First-principles data

Crystal; Symmetry; Case; Functional; Remark; Result
tetragonal (P42/nmc) Hf0.5Zr0.5O2 with Al on 9.38% of the cation sites and P on 9.38% of the cation sites; -; stress-free, one quasi-random Hf13Zr13Al3P3O64 cell; HSE06 hybrid DFT; "not checked against measurements; the tetragonal cell is distorted, and is tetragonal only on average"; "shortest edge of the pseudocubic cell 4.967 Å; middle edge of the pseudocubic cell 5.100 Å; longest edge of the pseudocubic cell 5.179 Å"
thermal ALD of Ru on Ru(0001) from Ru(chd)(CO)3, then O3; -; doses: 10 Pa for 2 s then 100 Pa for 10 s, with 5 s purges, chd: 1,3-cyclohexadiene; a mean-field microkinetic model on optB88-vdW//rev-vdW-DF2 (worse than guessing on published processes); "this model missed its lab check; the model has no sink for the precursor's carbon, so any that stays limits growth; unlimited, CVD-like growth from an endless supply of gas"; net Ru growth per cycle (100 °C) 8.2 atoms/nm²
the (201)[010] symmetric tilt grain boundary in θ-CuAl2; -; -; GGA-PBEsol; "not checked against measurements; sensitive to the k-points"; grain boundary energy 0.245 J/m²
pristine cobalt (0001) substrate; -; "surface Co atom (bonded to H and 9 Co; level with the adsorbate-free surface's top heavy atom; one of 2 alike) beside reacted PH3 (split into PH2 (on Co) and H (on Co)), θ = 1.19 nm⁻²"; r2SCAN+rVV10; other products may be lower; "bond length Co-H 1.76 Å; shortest bond length Co-Co 2.41 Å; longest bond length Co-Co 2.48 Å"
0.5 ML O(3-fold hollow)/Mo(110)-(2×1); -; "N atom (in C9H17HfN2; bonded to 2 C and Hf) of reacted HfCp(NMe2)3 (split into C9H17HfN2 (on Mo and O) and C2H6N (on Mo)), θ = 0.89 nm⁻²"; PBEsol ΔSCF on r2SCAN+rVV10 geometries; "not checked against measurements; other products may be lower; the hole is probably overscreened in this small cell"; core-level N 1s binding-energy shift (relative to N bonded to 2 C and Hf in gaseous HfCp(NMe2)3, after adding the adsorbate-free surface's work function) 0.07 eV
amorphous InGaZnO4 of low density (5.53 g/cm³); -; "In atom (bonded to 6 O; 3.60 Å from the defect) at an O vacancy holding two H (charge +2; as one H on metal and a hydroxyl; the missing O was bonded to 2 In and 1 Zn; nearest metals In at 2.1 Å, In at 2.1 Å, Zn at 2.6 Å, Zn at 3.6 Å and Zn at 3.6 Å)"; LAK on r2SCAN geometries; "such values missed their lab check, which had only other elements; a learned potential made the glass"; quadrupole coupling C_Q of ¹¹⁵In -159 MHz
reaction SnHI(g) + e⁻ → SnI⁺(g) + H⁻(g) + e⁻; -; -; ωB97M-V//ωB97X-D3(BJ); not checked against measurements; thermochemical threshold energy at 0 K 8.74 eV
hydroxylated monoclinic HfO2(-111) surface (2.3 terminal OH/nm², 2.3 bridging OH/nm²); -; "C atom (bonded to H and 2 C; one of 4 alike) of intact adsorbed benzotriazole, θ = 0.76 nm⁻²"; PBEsol ΔSCF on r2SCAN+rVV10 geometries; not checked against measurements; core-level C 1s binding-energy shift (relative to C bonded to H and 2 C in gaseous benzotriazole, 1.38 and 1.40 Å from its heavy neighbours) -0.23 eV
aluminium nitride (AlN); -; iron on the aluminum site (Fe_Al), charge q = 0, 2S = 5, n_def = 1×10²⁰ cm⁻³, direction-averaged; PBEsol (partly with r2SCAN force constants) + T-matrix and Boltzmann transport; "the same calculation in r2SCAN missed its lab check; leaves out scattering by the defect's spin or reorientation"; "lattice thermal conductivity at 200 K 279 W/(m K); lattice thermal conductivity at 400 K 133 W/(m K); lattice thermal conductivity at 600 K 89.5 W/(m K)"
*W(CH3)6 → *W(CH2)(CH3)5 + *H on t-WSi2(112) (tetragonal phase, Si-terminated); -; -; harmonic transition-state theory on RPBE//rev-vdW-DF2; "only an estimate, as no saddle converged; the reactant is unbound in this method, so this means little"; "log10 of the forward rate constant in s⁻¹ (200 °C) 1.4; log10 of the forward rate constant in s⁻¹ (300 °C) 3.1; log10 of the forward rate constant in s⁻¹ (400 °C) 4.3"
clean Cu2O(111) surface; -; ordered monolayer of the carboxylic acid C9H18O2 (R-COOH → RCOO* + H*, R = octyl, H* on a surface anion), grafting density 4.84 molecules/nm², 3 per simulation cell; BEEF-vdW on rev-vdW-DF2 geometries; "not checked against measurements; a non-stoichiometric surface may be more stable; not every molecule is bonded to the surface; protons moved, so the layer isn't quite the equation's product; includes a rearrangement of the surface"; reaction energy per molecule (from the uncoated surface and the gas, negative if favourable) -1.49 eV
non-crystalline Al2O3 carrying 7.2 OH per nm² of surface; -; "surface O atom (bonded to 2 Al; 4.9 Å below the adsorbate-free surface's top heavy atom) beside reacted MoF6 (split into F5MoO (with O from the slab, with no bond to the surface) and F (on Al)), θ = 0.90 nm⁻²"; r2SCAN on r2SCAN+rVV10 geometries; "one small patch, and a learned potential made the glass; the surface is metastable, as it has a lower form; includes a rearrangement of the slab; other products may be lower"; "Bader charge of O (ground state) -1.63 e; Bader charge of O (with the core hole, counting its charge) -0.90 e"
copper (Cu); Fm-3m; sheared along [11-2] on (111), cell otherwise free to relax; r2SCAN meta-GGA; -; "strain normal to the plane (at 15.8% shear strain) 0.3 %; strain normal to the plane (at 17.5% shear strain) 0.2 %"
amorphous Si3N4 surface with 4.3 NH2 nm⁻² and 4.3 NH nm⁻²; -; "MoO2Cl2 adsorbed on a full inhibitor layer of pivalic acid (bound by tBuCOOH + NH2* → C5H9O2* + NH3; 3.4 per nm²), less one molecule per cell,, surface cell area 1.16 nm², p = 10 Pa"; transition-state theory on optB88-vdW//r2SCAN+rVV10; "not checked against measurements; one patch of a glass that a learned potential made; the slab has a lower form; with estimated vibrations"; log10 of the equilibrium fractional coverage by the intact molecule, ignoring reactions (400 °C) -6.6
elementary step Al(CH2CHCH2)I2* → AlI2* + CH2CHCH2* on IrAl(110) with mixed Al/Ir termination; -; -; r2SCAN+rVV10//rev-vdW-DF2; this method puts whole depositions too far uphill; reaction energy (each species adsorbed separately) 0.02 eV
layered hexagonal (held flat) AlN with B on 16.7% of the cation sites; -; clamped to the wurtzite phase's (0001) plane at +1% biaxial strain, one quasi-random Al40B8N48 cell; r2SCAN meta-GGA; not checked against measurements; "lattice constant a 3.052 Å; lattice constant c 4.724 Å"
a-InGaZnO (In:Ga:Zn = 2:3:1); -; "O atom (bonded to 2 In and 1 Ga; 3.23 Å from the defect) at an O vacancy (charge +2; the missing O was bonded to 1 In and 2 Ga; nearest metals Ga at 2.2 Å, In at 2.3 Å, Ga at 2.4 Å, Ga at 3.4 Å and Zn at 3.5 Å)"; HSE06 on r2SCAN geometries; "such values missed their lab check; a learned potential made the glass"; quadrupole coupling C_Q of ¹⁷O 5.04 MHz
bare W(110) versus methylated amorphous SiO2 (a model of SiOCH), with 2.8 Si-CH3 and 1.4 OH per nm²; -; initial uptake of WCl5 with no inhibitor, precursor at 10 Pa; transition-state theory on rev-vdW-DF2//r2SCAN+rVV10 (no better than guessing on published processes); "this method missed its lab check on sticking probabilities; first steps on ideal surfaces, not a film's selectivity; one patch of a glass that a learned potential made; the slab may have a lower form; this approach missed its lab check on selectivity; uptake on W(110) may be too high"; "log10 of the uptake rate on W(110) over that on SiOCH (250 °C) 3.3; log10 of the uptake rate on W(110) over that on SiOCH (400 °C) 3.7; log10 of the uptake rate on W(110) over that on SiOCH (550 °C) 3.9"
W(CO)4⁺ + N2 + 2e⁻ channel in electron ionization of gas-phase W(CO)4(N2); -; -; B2GP-PLYP-D3(BJ)//ωB97X-D3(BJ); not checked against measurements; thermochemical threshold energy at 0 K 9.41 eV
clean (110) surface of tungsten in comparison with amorphous TiO2 bearing 4.1 OH per square nanometer; -; "initial uptake of tetrakis(dimethylamido)hafnium after the inhibitor acetic acid (100 Pa; a full layer wherever it stays), precursor partial pressure 10 Pa"; transition-state theory on rev-vdW-DF2//r2SCAN+rVV10 (no better than guessing on published processes); "this method missed its lab check on sticking probabilities; first steps on ideal surfaces, not a film's selectivity; one patch of a glass that a learned potential made; the limits are for a further step that takes 1 s or no time; this approach missed its lab check on selectivity; uptake on TiO2 is rough; uptake on W(110) is rough"; "lower limit of log10 of the uptake rate on W(110) over that on TiO2 (150 °C) -28.9; lower limit of log10 of the uptake rate on W(110) over that on TiO2 (250 °C) -23.7; lower limit of log10 of the uptake rate on W(110) over that on TiO2 (350 °C) -20.1; upper limit of log10 of the uptake rate on W(110) over that on TiO2 (150 °C) -20.2; upper limit of log10 of the uptake rate on W(110) over that on TiO2 (250 °C) -14.2; upper limit of log10 of the uptake rate on W(110) over that on TiO2 (350 °C) -10.0"
the reaction Al(CH3CH(CH2)CH3)2* + RuCl4* → Al(CH3CH(CH2)CH3)2Cl* + RuCl3* on Al-terminated RuAl(100); -; -; optB88-vdW//rev-vdW-DF2; "the same calculation in rev-vdW-DF2 missed its lab check; the barrier may be too low, as DFT didn't follow the whole path"; activation barrier from the separately adsorbed reactants 0.10 eV
uptake of one C2H6O2 molecule by [Hf(OH)4(H2O)2](aq) to produce [Hf(C2H5O2)(OH)3(H2O)](aq) with loss of 2 H2O; -; ligand, in any protonation state: ethylene glycol; ωB97M-V/SMD//B3LYP-D4 with 12 explicit outer waters plus a DLPNO-CCSD(T) correction found without them; not checked against measurements, and ωB97M-V/SMD's mean absolute error on binding constants is 1.8 log units; log10 of the equilibrium constant at 25 °C 2.6
octafluorocyclobutane adsorbed on bare α-quartz SiO2(0001), closed by siloxane bridges; -; adsorbed without dissociation, 0.70/nm²; r2SCAN+rVV10; not checked against measurements; adsorption energy (negative if bound) -0.34 eV
unsupported 6-cation-layer slab model of the (0001) surface of α-Ga2O3 (corundum, R-3c); -; 1 adsorbed HF per face per 22 Å² surface unit cell, indices based on a 5.0 × 5.0 × 13.4 Å unit cell; r2SCAN+rVV10; not checked against measurements; "change from the bulk in the spacing between cation layers 1 and 2 (counted from the surface, mean of both faces) -7.9 %; change from the bulk in the spacing between cation layers 2 and 3 (counted from the surface, mean of both faces) 2.2 %; change from the bulk in the spacing between cation layers 3 and 4 (counted from the surface, mean of both faces) -0.2 %"
amorphous In-Zn-O with In:Zn = 1:1; -; "In atom (with a share of the trapped electrons; neighbours O at 2.08, 2.14 and 2.23 Å; nearest metal In at 2.83 Å; 1.76 Å from the defect) at an O vacancy (charge 0; the missing O was bonded to 3 In; nearest metals In at 1.8 Å, In at 1.9 Å, In at 2.7 Å, Zn at 3.0 Å and Zn at 3.3 Å)"; LAK ΔSCF on r2SCAN geometries; "not checked against measurements; a learned potential made the glass"; core-level In 3d binding-energy shift (relative to its element's mean in the defect-free film) 0.06 eV
4H-carborundum; -; interstitial chlorine (Cl_i), in the most stable geometry along its diffusion pathway; HSE06 hybrid DFT; "a rival form or path lies close; not checked against measurements"; "relaxation volume (charge -1, Fermi level at the valence band top) 19.1 Å³; relaxation volume (charge -1, Fermi level at the conduction band bottom) 18.7 Å³"
gas-phase TiCl3(OSiH3) fragmenting into TiCl2(OSiH3) and atomic chlorine; -; -; PBE0-D3(BJ)//ωB97X-D3(BJ); not checked against measurements; bond dissociation energy at 0 K 3.93 eV
dissociation of adsorbed CH3NH2 into adsorbed CH2NH2 and adsorbed H on the Ru/Si-terminated (110) surface of CsCl-type RuSi; -; -; RPBE//rev-vdW-DF2; not checked against measurements; reaction energy (each species adsorbed separately) 0.77 eV
gaseous GeCl3(O2CH); -; name: trichloro(formato)germane; ωB97M-V//ωB97X-D3(BJ); -; "change in the cation's energy on relaxing from the neutral's geometry -0.84 eV; change in the anion's energy on relaxing from the neutral's geometry -1.58 eV"
clean TiN(100); -; "surface Ti atom (bonded to 5 N, and to N of the adsorbate; level with the adsorbate-free surface's top heavy atom; one of 3 alike) beside intact adsorbed Ta(NMe2)5, θ = 0.86 nm⁻²"; RPBE ΔSCF on r2SCAN+rVV10 geometries; "its lab check passed, but had no case like this; its calibration, in a metal, may not carry over"; core-level Ti 2p3/2 binding energy (from the Fermi level, calibrated to one measured line) 454.90 eV
SiO2/Si3N4 stack; -; "Si atom (bonded to 3 O at 1.70 to 1.74 Å; 1.7 Å from the defect's centre; 1.7 Å into the amorphous SiO2 from the interface) at an O vacancy (charge -1; spin moment 1 μB; 2.7 Å into the amorphous SiO2 from the interface) in a stack"; PBEsol ΔSCF on HSE06 geometries; "atoms' shifts narrowly missed their lab check; one small model of the interface; the frozen core made Si's shifts 12% too large in test molecules; includes this model's interface dipole"; "initial-state part of the Si 2p shift (relative to the mean line inside the amorphous Si3N4 without the defect) -1.14 eV; final-state (screening) part of the Si 2p shift (relative to the mean line inside the amorphous Si3N4 without the defect) -0.14 eV"
V_N near the Si3N4/GaN interface on the polar faces of GaN; -; 1.8 Å into the amorphous Si3N4 from interface 2, the N face, (000-1), of GaN against Si3N4, total charge +2, reaction: H in the N vacancy → the vacancy + H on a nearby anion; r2SCAN meta-GGA; "one path at one site in one model; not checked against measurements"; "forward barrier 3.05 eV; reverse barrier 1.20 eV; reaction energy (final less initial state) 1.85 eV"